Calculations on tetragonal Co2PtPd [P4/nmm] with HISS yield a magnetic moment of 1.19 μB per atom.
Calculations on monoclinic MnO [Cm] (8 GPa) with HSE yield a magnetic moment of 0.00 μB per atom.
With LDA, we obtain for cubic Mn4N [Pm-3m] ([111] axis strained uniaxially by -0.8%) a magnetic moment of 0.33 μB per atom. Experiment gives unstrained Mn4N (ε, Pm-3m) a saturation moment per atom of 0.234 μB (77 K).
With GGA-PBEsol, we obtain for MgNi2O3 [C2/c] (remark: not the ground state) a magnetic moment of 0.56 μB per atom.
With OFR2, we obtain for triclinic Ca2MnCrF10 [P-1] (6 GPa) a magnetic moment of 0.50 μB per atom.
Calculations on hexagonal FeO [P63/mmc] with r2SCAN+SOC yield a magnetic moment of 2.01 μB per atom.
Calculations on hexagonal EuNi2Ga [P63/mmc] with r²SCAN yield a magnetic moment of 1.75 μB per atom.
Calculations on monoclinic Mo5Fe3Ni2 [Cm] (10 GPa) with HSE yield a magnetic moment of 0.99 μB per atom.
With HSE, we obtain for L12 CrPd3 [Pm-3m] a magnetic moment of 0.17 μB per atom.
With OFR2, we obtain for trigonal Co2NiAg3 [P3m1] (+2% equibiaxial strain in (0001), other strain components zero) a magnetic moment of 0.71 μB per atom.
With GGA-PBEsol, we obtain for Cd2CuC10N4O8H14Cl4 [P-1] a magnetic moment of 0.02 μB per atom.
With TPSS, we obtain for tetragonal MnPd5Si [P4/mmm] (under biaxial strain of +1.2% in the (001) plane) a magnetic moment of 0.59 μB per atom.
With GGA-PBEsol, we obtain for RuNi5 [Amm2] a magnetic moment of 0.52 μB per atom.
With HSE, we obtain for orthorhombic CaMn2O3 [Cmmm] a magnetic moment of 1.52 μB per atom.
With GGA-PBEsol, we obtain for orthorhombic Mn2Fe3Pt2Ni [Pmm2] (9 GPa) (remark: not the ground state; doubtful: it relaxed to a cell whose proportions differ from the given one's by over 8%) a magnetic moment of 0.82 μB per atom.
Calculations on monoclinic Pt2NiAgCo8 [P2/m] with GGA-PBEsol yield a magnetic moment of 1.25 μB per atom.